First-principles data

Formula & Space group & Method & Surface energy [J/m2] \\
\hline
Mg2Au3TaO6(010) surface & #12 & DFT-r2SCAN & 0.88 \\